Computed values

| Formula | Space group | Functional | Result |
|---|---|---|---|
| Sc2O2Te | I4/mmm | MACE-MPA-0 (machine-learned potential) | second-order elastic constant C44 15.66 GPa; isotropic Poisson ratio (VRH) 0.301; longitudinal sound velocity vl (polycrystalline) 5.141 km/s; S-wave velocity of the polycrystalline material 2.745 km/s; θD from the mean sound velocity 359.8 K |
| TiSiC2 | P3m1 | MACE-MPA-0 (machine-learned potential) | second-order elastic constant C44 52.37 GPa; isotropic Poisson ratio (VRH) 0.316; longitudinal sound velocity vl (polycrystalline) 8.986 km/s; S-wave velocity of the polycrystalline material 4.664 km/s; θD from the mean sound velocity 680.7 K |
| Ga3P2Sb | P3m1 | DFT-LDA | second-order elastic constant C44 39.42 GPa; isotropic Poisson ratio (VRH) 0.260; Vickers hardness HV from an empirical formula 6.352 GPa; longitudinal sound velocity vl (polycrystalline) 5.154 km/s; S-wave velocity of the polycrystalline material 2.936 km/s; θD from the mean sound velocity 345.3 K |
| CsSr2AsCl2 | P-6m2 | MACE-MPA-0 (machine-learned potential) | second-order elastic constant C44 7.62 GPa; isotropic Poisson ratio (VRH) 0.274; longitudinal sound velocity vl (polycrystalline) 2.996 km/s; S-wave velocity of the polycrystalline material 1.673 km/s; θD from the mean sound velocity 168.9 K |
| MgCd2ZnS4 | P3m1 | PET-OMat-S (machine-learned potential) | second-order elastic constant C44 17.50 GPa; isotropic Poisson ratio (VRH) 0.341; longitudinal sound velocity vl (polycrystalline) 4.620 km/s; S-wave velocity of the polycrystalline material 2.268 km/s; θD from the mean sound velocity 263.2 K |
| LiAgTa2O6 | R3 | MACE-MPA-0 (machine-learned potential) | second-order elastic constant C44 57.70 GPa; isotropic Poisson ratio (VRH) 0.258; longitudinal sound velocity vl (polycrystalline) 4.990 km/s; S-wave velocity of the polycrystalline material 2.848 km/s; θD from the mean sound velocity 412.6 K |
| Li2IrOsO6 | R-3 | SevenNet-0 (machine-learned potential) | second-order elastic constant C44 66.15 GPa |
| TiWCP | P-6m2 | PET-MAD-S 1.6 (machine-learned potential) | second-order elastic constant C44 183.2 GPa |